First-principles data

crystal  space group  case  functional  remark  result
the gas-phase dissociative ionization e⁻ + SnMeF → SnMe⁺ + F + 2 e⁻  -  -  r2SCAN-D4//ωB97X-D3(BJ)  not checked against measurements  thermodynamic threshold (T = 0 K) 11.98 eV
a free-standing (101) film of 8 cation layers cut from polar orthorhombic (Pca21) HfO2  -  polar axis c, with 3 NH3 taken up on each face per 36 Å² cell  r2SCAN+rVV10  not checked against measurements; it may have no barrier to the lower form; only metastable  mean Bader partial charge on oxygen atoms bridging 3 cations at the face toward which the polarization points -1.31 e; mean bond distance to the cations for 2-coordinate OH on the positively polarised face 2.16 Å; mean q_Bader of OH bound to 2 cations (P+ surface) -0.72 e
amorphous In-Zn oxide (In:Zn = 1:2)  -  In atom (neighbours O at 2.10, 2.10, 2.12, 2.13, 2.37 and 2.52 Å; nearest metal In at 3.05 Å; 4.2 Å from the defect) at an O vacancy (charge +1; the missing O was bonded to 2 In and 2 Zn; nearest metals In at 1.8 Å, Zn at 2.0 Å, In at 2.6 Å, Zn at 3.0 Å and Zn at 3.0 Å)  r²SCAN  a learned potential made the glass; this form is never the stable one in HSE06  s-like net spin within the atom's PAW radius 0.001 electrons; p-orbital spin population in the atom's PAW sphere 0.000 electrons; d component of the site-projected spin magnetisation (PAW sphere) 0.001 electrons
transition state for diffusion of O into the Al-terminated θ-CuAl2(001) surface  -  the most weakly bound atom of an adsorbed layer of 5.5 O atoms/nm² (4 per cell), with the others left on the surface, between its most stable site up to 2.15 Å deep and that 2.15 to 4.3 Å deep  rev-vdW-DF2  -  maximum host-atom displacement induced by all O atoms in the cell 0.77 Å; substrate distortion energy E_dist per cell from all oxygen atoms combined 1.42 eV
ZnInGaO4  R3m  point defect Ti(Ga), ordered host, defect charge +1, defect density 1E20/cm³, carrier scattering of phonons omitted, direction-averaged  HSE06 (partly with r2SCAN force constants) + T-matrix and Boltzmann transport  the same calculation in r2SCAN missed its lab check on dopants that give free carriers; the real, disordered material conducts heat much less well  κ_lat at room temperature with the defects modeled as pure mass disorder 25.2 W/m-K
substitutional Al_Hf defect in an o-Hf0.5Zr0.5O2 stack with TiN(111) contacts on both sides and 5.6×10¹⁴ cm⁻² of additional O  -  sheet concentration 6.3×10¹³/cm², in orthorhombic Hf0.5Zr0.5O2 at a position bonded to 7 oxygen atoms, 3.1 Å off the electrode's outermost atomic layer at interface 1  HSE  one site in one model; run without spin  electrons donated by the defect to the electrode (Bader) -0.43; Bader charge of the Al atom 2.57 e
AlN(10-10) with coadsorbed OH (one on each surface Al) and H (one on each surface N)  -  etch step *Al + *OH + HCl(g) → *Al-Cl + H2O(g) (HCl turning OH into H2O), 0.93 nm² supercell  RPBE//r2SCAN+rVV10  not checked against measurements; the surface is metastable, as it has a lower form  ΔE (separated reactants → separated products) -0.09 eV; energy of reaction from infinitely separated reactants to surface-bound products prior to desorption -0.16 eV; desorption energy of the gas-phase product 0.07 eV
CuAl  C2/m  (111) surface, outer planes as cut: Cu/AlCu/Cu/Al2 at depths of 0.0/0.3/0.7/1.4 Å, axes: 12.1 × 4.1 × 6.9 Å  optB88-vdW//rev-vdW-DF2  not checked against measurements  work function 4.7 eV
Si(001)-2x1:Cl  -  reaction Si2H6(g) + Cl* → SiH3* + SiH3Cl(g) (exchange with a surface group; the two bonds swap partners) at a surface Si atom, surface cell area 2.36 nm²  HSE06-D3(BJ)//r2SCAN+rVV10  not checked against measurements  ΔE_ads before reaction (negative if bound) -0.29 eV; ΔE_rxn from the separated reactants to the separated products -0.37 eV; E_rxn with the gaseous product still adsorbed, relative to the separated reactants -0.31 eV
NH-functionalized TiN(111) with all sites of the next N plane taken by NH  -  (dimethylamino)trimethylsilane adsorbed, 0.93 nm² slab cell, gas phase at 10 Pa  transition-state theory on r2SCAN+rVV10  not checked against measurements  base-10 logarithm of the equilibrium fractional coverage of the intact adsorbate at 250 °C, without reactions -7.9
gas-phase reaction CH3I → CH3 + I  -  -  r2SCAN+rVV10//PBE0-D3(BJ)  -  heat of reaction, ΔH, at 298 K 217.8 kJ/mol
gaseous Pt(PF3)2⁺  -  doublet, cation of: bis(trifluorophosphine)platinum  ωB97X-D3(BJ)  -  Hirshfeld atomic charge of Pt 0.32 e; Hirshfeld charge on each trifluorophosphine ligand 0.34 e; Hirshfeld spin population ρ_spin(Pt) 0.92; Hirshfeld spin population on each trifluorophosphine ligand 0.04
clean (111) surface of Rh  -  reaction F* + BF2* → BF3 (ligand's removal by a reducing agent's fragment; following BF3 → BF2* + F*; the grafted B is bonded to two Rh of the surface), surface cell area 0.99 nm²  rev-vdW-DF2//r2SCAN+rVV10  not checked against measurements; its electronic state is in doubt; r2SCAN+rVV10's magnetism here may be an artefact  barrier height 0.08 eV; barrier for the back reaction of the adsorbed products 1.04 eV; maximum uphill energy along the full pathway through desorption, from any state to any later one 0.18 eV
orthorhombic Hf0.5Zr0.5O2 sandwiched between W(001) electrodes  -  W atom (bonded to 8 W at 2.55 to 3.27 Å and 2 Hf at 2.80 to 3.18 Å; in the electrode's outer plane that the polarization points towards) in a stack  PBEsol ΔSCF on r2SCAN geometries  atoms' shifts narrowly missed their lab check; one small model of the interface  XPS binding energy of W 4f7/2 with respect to the Fermi level, calibrated to a single experimental line 30.65 eV; W 4f binding energy shift relative to the average peak position in the electrode interior -0.39 eV; tungsten 4f binding energy shift excluding final-state screening, measured from the average line inside the electrode -0.25 eV; W 4f ΔBE (screening contribution, vs. electrode-interior average) -0.14 eV
a regular O atom near the interface of amorphous Al2O3 on amorphous InGaZn4O7  -  0.1 Å into the amorphous Al2O3 from interface 1, total charge +1, reaction: O-H → H on another O, sought towards the channel's middle  HSE  one path at one site in one model; not checked against measurements  ΔE‡ (forward) 0.30 eV; E_a,rev 0.38 eV; total-energy change from initial to final state -0.08 eV
bare W(110) vs. a-SiO2 (4.1 OH/nm²)  -  initial uptake of isopropoxodimethylaluminium after the inhibitor (dimethylamino)trimethylsilane (100 Pa; a full layer wherever it stays), precursor partial pressure 10 Pa  transition-state theory on rev-vdW-DF2//r2SCAN+rVV10 (no better than guessing on published processes)  this method missed its lab check on sticking probabilities; first steps on ideal surfaces, not a film's selectivity; one patch of a glass that a learned potential made; the limits are for a further step that takes 1 s or no time; the reference surface relaxed to a lower form; the slab has a lower form; this approach missed its lab check on selectivity; uptake on SiO2 is rough; uptake on W(110) is rough  lower bound on the base-10 logarithm of the uptake rate on W(110) relative to SiO2 at 150 °C 2.8; lower bound on the base-10 logarithm of the uptake rate on W(110) relative to SiO2 at 250 °C 2.6; log10(uptake rate on W(110) / uptake rate on SiO2) at 150 °C, upper limit 8.6; log10(uptake rate on W(110) / uptake rate on SiO2) at 250 °C, upper limit 7.3
pair of neutral Re and Pb atoms in vacuum  -  lowest-energy electronic solution found, head-on encounter, energy as E_CM  scalar-relativistic Hartree-Fock  not checked against measurements  r_min at 300 eV 1.042 Å; r_min at 1000 eV 0.790 Å; r_min at 3000 eV 0.594 Å
W(110) (clean surface)  -  reaction Hf(NMe2)4 → C8H23HfN4* + H* (by C-H scission; Hf(NMe2)4 = tetrakis(dimethylamido)hafnium) at a full inhibitor layer of pyrrole (bound by pyrrole → C4H4N* + ½ H2; 4.7 per nm²), less one molecule per cell,, 1.48 nm² slab cell, gas phase at 10 Pa  transition-state theory on r2SCAN+rVV10  not checked against measurements; assumes that the H is carried off; with estimated vibrations  log10(net TOF / s⁻¹) at 150 °C, without competing reactions -0.8; log10(net TOF / s⁻¹) at 250 °C, without competing reactions -2.0; log10(net TOF / s⁻¹) at 350 °C, without competing reactions -2.7
gaseous TeO(OH)2  -  name: dihydroxooxotellurium  r2SCAN-D4//ωB97X-D3(BJ)  not checked against measurements  vertical ionisation energy (VIE) 10.28 eV; AIE 9.91 eV; adiabatic electron affinity E_ea 1.24 eV; anion vertical electron detachment energy (VEDE) 2.57 eV
OH-terminated amorphous Ta2O5 (4.7 OH nm⁻²)  -  reaction [C5H7O2]* + MoCl5 → Cl* + [C5H7O2]MoCl4* at a full inhibitor layer of acetylacetone (enol) (bound by Hacac + OH* → C5H7O2* + H2O; 3.1 per nm²), less one molecule per cell,, 1.27 nm² surface unit cell  optB88-vdW//r2SCAN+rVV10  not checked against measurements; one patch of a glass that a learned potential made; the slab has a lower form  transition-state level, with the zero of energy at the separated reactants -0.13 eV; reaction barrier from the adsorbed state 1.41 eV
Sc(cyclo[C(CH2)CHCHCHCH])(MeCp)2 adsorbed on Al/Sc-terminated Al3Sc(111)  -  -  rev-vdW-DF2  this method missed its lab check; a bond is so stretched that an adsorbate may be little more than its pieces  ΔE_f (vs. Sc(s), CH4(g), H2(g)) 14.65 eV
the aqueous equilibrium [Zn(OH)2(H2O)3] ⇌ [Zn(OH)3(H2O)]⁻ + H2O + H⁺  -  -  r2SCAN-D4/SMD//B3LYP-D4 with no outer waters and a literature proton hydration energy  the same calculation in ωB97M-V/SMD missed its lab check; the method's mean absolute error on like measurements is 4.0 log units  pK_a at 25 °C 10.6
[In(H2O)6]³⁺ + C6H5N3 ⇌ [In(C6H5N3)(H2O)5]³⁺ + H2O in water  -  ligand, in any protonation state: benzotriazole  PBE0-D3(BJ)/SMD//B3LYP-D4 with 12 explicit outer waters  the same calculation in ωB97M-V/SMD missed its lab check; the method's mean absolute error on like measurements is 2.2 log units  decadic logarithm of the complexation constant at 25 °C 0.7
bare Mo(110)  -  reaction SiMe3* → SiMe2* + Me* (further dissociation; following SiMe3(NMe2) → SiMe3* + NMe2*; the grafted Si is bonded to three Mo of the surface), 1.12 nm² cell  RPBE//r2SCAN+rVV10  not checked against measurements  barrier height 0.60 eV; E_a,rev 0.42 eV